amorphous InZnO_x (In/Zn = 1/5), Zn atom (bonded to 4 O; to 5 O without the defect; 2.22 Å from the defect) at an O vacancy (charge +2; the missing O was bonded to 1 In and 3 Zn; nearest metals Zn at 2.0 Å, Zn at 2.2 Å, Zn at 2.5 Å, In at 2.6 Å and In at 3.3 Å) / DFT (r2SCAN) (remark: such values missed their lab check; a learned potential made the glass) / quadrupole coupling C_Q of ⁶⁷Zn 40.2 MHz / field-gradient asymmetry η 0.48
fluorinated monoclinic ZrO2(001), with 7.5 bridging F per nm², after replacing 5.6 O per nm² by 2 F each, 1.07 nm² slab cell / r2SCAN+rVV10 (remark: from a provisional projection) / mean F-Zr ICOHP (added F bonded to 3 Zr, with at least one of those over 0.6 Å above it) -2.43 eV / mean F-Zr bond order ICOBI (added F bonded to 3 Zr, with at least one of those over 0.6 Å above it) 0.25
interstitial O near the a-ZrO2/a-SiO2 interface, z = 0.8 Å into a-ZrO2 (z = 0 at interface 1), nearest bonded atoms 2 O at q = +2 and 3 Zr at q = -2, εF = ε_VBM of a-ZrO2, μ set by molecular O2 / HISS (remark: one site in one model; the defect moves or rebonds away from this site; not converged with the cell's size; its depth differs with its charge; not checked against measurements) / formation energy (charge -2) 5.51 eV
cleavage of the Ge–O bond of GeF3–OSi(OH)3, a molecular model of germanium silicate, by HF together with H3O⁺ in water, reactants plus 3 explicit H2O, preformed etchant complex conc. 1 M, associative mechanism / LC-ωPBE-D3(BJ)/SMD//B3LYP-D4 (remark: this method missed its lab check) / Gibbs energy of the fourth intermediate relative to the separated reactants (adduct, 25 °C) -4.8 kJ/mol / Gibbs energy of the fifth transition state relative to the separated reactants (Ge-O breaks, 25 °C) 16.6 kJ/mol / Gibbs energy of the product complex relative to the separated reactants (25 °C) 0.1 kJ/mol
one Ca atom on free-standing monolayer 1H-MoTe2 with one Mo vacancy, where it lands, in a periodic sheet of 62 atoms / r2SCAN+rVV10 / highest filled level relative to the vacuum (on the atom's side) -3.99 eV / lowest empty level relative to the vacuum (on the atom's side) -3.66 eV
substitutional Ta on the Ru site in amorphous Ru70Ta30, average over sites / PBEsol on r2SCAN geometries (remark: the same calculation in r2SCAN missed its lab check; a learned potential made the glass; only 1 site gave a value; sites were chosen for an easy hop of the host's atom) / activation energy of the vacancy hop relative to Ru's own (barrier difference less binding) -0.40 eV
alpha-GaN, complex of a hydrogen interstitial defect and a substitutional phosphorus impurity at the nitrogen site (H_{i}–P_{N}), net magnetization 1 μB (q = 0), 0 μB (q = -1), metastable geometry for q = 0 / DFT (r2SCAN) (remark: one charge is never the lowest (negative U)) / mass-weighted displacement ΔQ between the charge states (0/-1) 1.70 amu^½ Å / largest displacement of an atom between the charge states (0/-1) 0.15 Å
a single Pt adatom on bare wurtzite ZnO(10-10) / DFT-PBEsol (remark: the same calculation in r2SCAN+rVV10 missed its lab check on metal adatoms; the adatom is metastable, as it's lower once it enters or rearranges the surface) / adsorption energy from the free atom (negative if bound) -3.159 eV
Si-C bond oxidation of SiF3-CH2SiH3 (cluster model for SiC or SiCO) by aqueous H2O2/F⁻, 3 additional explicit water molecules, 1 M preassociated etchant, stepwise oxidation / r2SCAN-D4/SMD//B3LYP-D4 (remark: this method missed its lab check; the change with temperature is unreliable) / log10 of the Eyring rate per bond in s⁻¹ (80 °C, 1 mol/L of preassociated etchant) 2.6
a 4-atom Fe cluster on Ir(111), lowest flat-lying form / r2SCAN+rVV10 / shortest Fe-Fe distance within the cluster 2.58 Å / shortest distance to a surface Ir atom 2.44 Å / net Bader charge on the cluster 1.90 e / net Hirshfeld spin moment on the cluster 6.7 μB / adhesion energy against the free cluster frozen in this shape (positive if bound) 12.82 eV
gas-phase formation of MoH2Cl2 and SiH3Cl from MoHCl3 and SiH4 via ligand exchange / PW6B95-D3(BJ)//ωB97X-D3(BJ) (remark: not checked against measurements) / activation enthalpy at 298 K (from separated reactants, triplet path) 83.9 kJ/mol
β-Ga2O3 (No. 12), complex of a substitutional lithium impurity at the gallium site and a substitutional hafnium impurity at the gallium site (Li_{Ga}–Hf_{Ga}), charge-state-specific ground-state geometry / hybrid DFT (HSE06) (remark: the supercell may bias an open shell's anisotropy; not checked against measurements) / slope of the formation energy with tensile biaxial strain in the (001) plane (charge +1, Fermi level at the valence band top) -190 meV/% / slope of the formation energy with tensile strain under uniaxial stress along [100] (charge +1, Fermi level at the valence band top) -59 meV/%
Mo substituting for Si at the (011) twin boundary in MnP-type NiSi, 1.51 solute atoms per nm² / DFT-PBEsol (remark: not checked against measurements; the solute's site lies off the boundary plane) / segregation energy from the same sort of site in bulk NiSi (negative if bound) (most stable site) -0.01 eV
Zn4SeS3 (No. 215), substitutional indium impurity at the zinc site (In_{Zn}), ordered alloy / DFT (r2SCAN) (remark: this charge state isn't settled) / distance from the In atom to its nearest neighbour, S (charge +1) 2.47 Å / displacement of the In atom from the lattice site (charge +1) 0.03 Å / distance from the In atom to its nearest neighbour, S (charge 0) 2.61 Å / displacement of the In atom from the lattice site (charge 0) 0.31 Å
an Al vacancy near the interface of pseudomorphic Al0.5Ga0.5N on GaN(0001), 1.0 Å into the Al0.5Ga0.5N from interface 2, the N face, (000-1), of GaN against Al0.5Ga0.5N, at a site bonded to 4 N / hybrid DFT (HSE06) (remark: one site in one model; the defect moves or rebonds away from this site; not converged with the cell's size; this method missed its lab check; includes rebonding) / mass-weighted displacement ΔQ between the charge states (+3/0) 11.5 amu^½ Å
amorphous GaZnO_x (Ga/Zn = 1/1), Ga atom (bonded to 5 O; to 4 O without the defect; 2.37 Å from the defect) at interstitial H (charge -1; as a hydroxyl; nearest metals Zn at 2.4 Å, Ga at 2.4 Å, Zn at 2.4 Å, Zn at 2.6 Å and Ga at 3.2 Å) / HSE06 on r2SCAN geometries (remark: such values missed their lab check; a learned potential made the glass; metals trap two of the electrons; includes a lasting rearrangement of the glass) / quadrupole coupling C_Q of ⁷¹Ga -26.6 MHz